First-principles data

Within HSE06, CoPtAs in P4/nmm (on the lattice of CoNiAs) is found to have a density of states N(E) averaged over approximately EF ± 0.2 eV of 0.207 states/eV per atom.

intermetallic FePt2Ni in No. 123 (biaxially strained by -0.75% in the (001) plane) was studied in HSE06, where its density of states N(E) averaged over approximately EF ± 0.2 eV equals 0.270 states/eV per atom, its spin polarisation near the Fermi level equals -35.69 % and its highest spin moment of any atom equals 3.729 μ_B.

Cs2RuCl5Br in No. 107 (uniaxially strained by +1.5% along [100], zero transverse strain) was studied in PBEsol, where its density of states N(E) averaged over approximately EF ± 0.2 eV equals 0.743 states/eV per atom, its spin polarisation near the Fermi level equals -100 %, its highest spin moment of any atom equals 1.218 μ_B, its energy difference ΔE with respect to the unstrained lattice equals 0.456 meV/atom and its axial stress under uniaxial loading (tensile positive) equals 0.299 GPa.

Within HSE06+D3(BJ), NbMo2S3Te2Se in Cm is found to have a density of states N(E) averaged over approximately EF ± 0.2 eV of 0.220 states/eV per atom.

Within PBEsol, the lanthanum iridium germanide LaIrGe2 in No. 63 is found to have a density of states N(E) averaged over approximately EF ± 0.2 eV of 0.526 states/eV per atom, a shear modulus (VRH average) of 44.59 GPa, a Hill-averaged Young's modulus of 118.6 GPa, a Poisson's ratio (Hill) of 0.330, a longitudinal wave speed cL in a polycrystal of 4.258 km/s and a transverse sound velocity vt of the polycrystalline aggregate of 2.143 km/s.

the barium bismuth oxide Ba3BiO in No. 221 was studied in PBEsol+D3(BJ), where its density of states N(E) averaged over approximately EF ± 0.2 eV equals 0.527 states/eV per atom.

Within AM05, the chromium nitride Cr3N2 in No. 167 is found to have a density of states N(E) averaged over approximately EF ± 0.2 eV of 0.967 states/eV per atom.

Within HSE06, Sb2AgTe4 in No. 156 is found to have a density of states N(E) averaged over approximately EF ± 0.2 eV of 0.366 states/eV per atom.

Within optB88-vdW, the barium scandium tin oxide BaSc2SnO6 in No. 123 is found to have a density of states N(E) averaged over approximately EF ± 0.2 eV of 0.716 states/eV per atom.

Experimentally, Mn0.50Zn0.50 (alloy, β1, CsCl type, Pm-3m) has an ordered moment of 3.4 μB (for Mn, canted, total Mn moment, neutron diffraction). MnZn in P4/mmm was studied in r2SCAN, where its density of states N(E) averaged over approximately EF ± 0.2 eV equals 0.448 states/eV per atom, its average band velocity magnitude at EF equals 7.061 10⁵ m/s, its spin polarisation near the Fermi level equals -30.18 % and its highest spin moment of any atom equals 3.830 μ_B.

Within r2SCAN+rVV10, the calcium nickel silver arsenide Ca2Ni4AgAs3 in No. 115 is found to have a density of states N(E) averaged over approximately EF ± 0.2 eV of 0.510 states/eV per atom.

Within PBEsol, intermetallic Ba3Ga4Pb2 in No. 12 is found to have a density of states N(E) averaged over approximately EF ± 0.2 eV of 0.425 states/eV per atom.